Calculated properties

* α-Al2O3 (R-3c), Ga on Al's site next to Ga on Al's site, charge +1, spin 1/2, about C1 symmetry, nucleus: Al with 6 O at 1.85 to 1.97 Å, 3.31 Å from the atom with the most spin: HSE (remark: the sign means little, as η is near 1) ²⁷Al C$_Q$ 1.96 MHz, η$_Q$ 1
* SiH(CH$_3$)$_3$(a) → SiH(CH$_3$)$_2$(a) + CH$_3$(a) on the copper (111) surface: r²SCAN+rVV10//rev-vdW-DF2 (remark: not checked against measurements) ΔE$_r$ (each adsorbed species calculated separately) 0.23 eV
* amorphous multicomponent oxide with In, Ga and Zn cations in a mole ratio of 1:1:4, O atom (neighbours Ga at 1.92 Å (which has 4 O), Zn at 1.96 Å (4 O), Zn at 2.03 Å (3 O), Zn at 2.15 Å (5 O); 2.89 Å from the defect) at an O vacancy (charge 0; the missing O was bonded to 1 Ga and 2 Zn; nearest metals Ga at 1.5 Å, Zn at 1.7 Å, Zn at 2.2 Å, Zn at 3.1 Å and Zn at 3.2 Å): LAK ΔSCF on r²SCAN geometries (remark: not checked against measurements; a learned potential made the glass) O 1s BE shift vs. mean O BE of the defect-free film 0.17 eV
* CH3CCH2 adsorbed on Al-terminated NiAl(100): rev-vdW-DF2 nearest surface Al distance from adsorbate C 2.05 Å, maximum C-H bond length within the adsorbate 1.12 Å, maximum C-C bond length within the adsorbate 1.54 Å
* monoclinic HfO$_2$ (011) twin boundary, N on O site, most stable site, charge -1, one solute atom per 1.13 nm²: r²SCAN (remark: no finite-size charge correction; the two grains differ in potential) shortest N-Hf distance from the solute 2.08 Å, shortest N-O distance from the solute 2.63 Å, Bader charge on the N solute atom -1.76 e, Voronoi volume of the N solute 12.0 Å^3
* a shorted capacitor of tetragonal (P4mm) PbTiO3 (001) between Fe(001) electrodes, 17 cation planes thick, ending in PbO, bcc Fe strained to fit the film, abrupt single-domain model: r²SCAN+rVV10 (remark: this method missed its lab check; carriers spilled into the film in r2SCAN+rVV10, so barriers and fields reflect a pinned band edge, not the interface; includes any change in the interface's bonding) eff. screening length 0.034 Å
* α-quartz SiO$_2$ (P3$_2$21, #154), $\mathrm{As_{Si}}$-$\mathrm{C_{O}}$, μ$_{tot}$(q = +3) = 2 μB, μ$_{tot}$(q = +2) = 1 μB, q = +2 in a metastable atomic configuration: HISS (remark: it has rearranged away from the named sites; one charge is never the lowest (negative U); the same atoms are lower as another defect; the spin is unsure; the pair isn't bound at some charges; an unsure charge correction; this method missed its lab check) (2+/3+) level relative to the valence band maximum 1.52 eV, (2+/3+) level's depth below the conduction band minimum 7.45 eV
* dissociation of adsorbed SiH$_4$ to adsorbed SiH$_3$ and H on Mo(321) with 1.8 preadsorbed acetylacetonate ligands per nm², 1.67 nm² cell, acac: acetylacetonate: optB88-vdW//rev-vdW-DF2 (remark: the same calculation in rev-vdW-DF2 missed its lab check on clean surfaces' barriers; the layer has a lower arrangement that the search missed; the clean surface's value is doubtful; the clean surface's cell may differ in width) change in transition-state energy from the clean surface, with both energies relative to the gas 0.52 eV
* shorted thin-film capacitor of wurtzite-structured Zn$_{0.67}$Mg$_{0.33}$O(0001) with V-terminated VN(111) as top and bottom electrodes, 8-cation-layer film, minority cations ordered in zigzag chains, rocksalt VN electrodes strained to the film lattice, monodomain: r²SCAN+rVV10 (remark: not checked against measurements) mean out-of-plane polar cation–anion off-centring in the bulk material 0.61 Å
* a-InGaZnO$_4$ cooled at a rate of 3 × 10¹² K/s, O atom (bonded to 1 In and 3 Zn; 3.33 Å from the defect) at interstitial H (charge -1; as H on metal; nearest metals Ga at 1.8 Å, In at 1.9 Å, Ga at 2.6 Å, In at 2.8 Å and Zn at 3.5 Å): LAK on r²SCAN geometries (remark: such values missed their lab check; a learned potential made the glass; usually not the lowest form at this charge; includes a lasting rearrangement of the glass) electric quadrupole coupling constant C_Q of the O-17 nucleus -3.22 MHz
* wurtzite GaN (P6$_3$mc, #186), point defect $\mathrm{Ag_{Ga}}$, charge state -2: r²SCAN Bader charge on a single N atom at 2.2 Å from the defect centre -1.58 e, N Bader charge averaged over 3 atoms located 2.3 Å from the center of the defect -1.58 e, Ga Bader charge averaged over 3 atoms located 3.1 Å from the center of the defect 1.62 e, Ga Bader charge averaged over 8 atoms located 3.2 Å from the center of the defect 1.62 e
* Zr–O bond cleavage by HCl in the zirconium silicate cluster model Zr(OSiH$_3$)$_2$(OH)-OSiH$_3$ in aqueous solution, with 3 extra waters treated explicitly, 1 mol L⁻¹ preassembled etchant, metal first coordinates the incoming group: LC-ωPBE-D3(BJ)/SMD//B3LYP-D4 (remark: this method missed its lab check; B3LYP-D4 and ωB97M-V disagree, so the saddle may be misplaced; the metal has fewer neighbors than in many solids, so may react far more easily than its film; the metal may hold too few waters; ωB97M-V's barriers on metals are below measured ones; forms with a further bridge, which can be much lower, were left out) ΔG‡ at 25 °C (maximum rise in G from the reactants or any prior minimum) 57.0 kJ/mol, lg(k/s⁻¹) per bond from Eyring theory at 25 °C and c(preassociated etchant) = 1 mol/L 2.8
* fluorine substituting for oxygen in amorphous indium zinc oxide with In:Zn = 1:5, 4-fold O site, pre-defect distances 1.98/2.01 Å to Zn and 2.16/2.23 Å to In: r²SCAN (remark: a learned potential made the glass; not checked against measurements; one site in one model) Fermi level, counted upwards from the conduction band minimum, at which the ion takes two electrons and parts into a neutral O vacancy and a distant ion (charge +1) 0.94 eV
* NiSi (Pnma, #62), bound Br–vacancy pair, with the vacancy on the Ni site,, 5 Ni and 3 Si around Br, with one Si hop giving V_Si + Si_Ni: r²SCAN (remark: not checked against measurements; the small cell strains the interstitial, raising its energy) ZPE-uncorrected E$_{bind}$(Br_i–vacancy) with attraction taken as positive 2.03 eV, binding energy E$_b$ between the vacancy and the Br interstitial (zero-point vibrations included, positive if binding is favourable) 2.02 eV
* Sc(acac)3 adsorbed on Al/Sc-terminated Al3Sc(111) precovered with 6.9 H per nm², 2.03 nm² cell, acac: acetylacetonate: optB88-vdW//rev-vdW-DF2 (remark: the same calculation in rev-vdW-DF2 missed its lab check on clean surfaces; the search may have missed a lower arrangement of the layer) adsorption energy ΔE$_{ads}$ (exothermic negative) -2.52 eV, adsorption energy penalty vs. the clean surface (positive = weaker binding) 0.62 eV
* reaction AlCpI2* → AlCpI* + I* on Al/Co-terminated CoAl(110): optB88-vdW//rev-vdW-DF2 (remark: the same calculation in rev-vdW-DF2 missed its lab check; a bond is so stretched that an adsorbate may be little more than its pieces; an adsorbate's ring lies on the surface, and has nearly left its metal; close to its periodic image, so may depend on the cell's size) activation energy from the adsorbed reactant 0.37 eV